Computed values

Ga2GeTe4 in R-3m by r²SCAN+rVV10 -> volume 27.0 Å^3/atom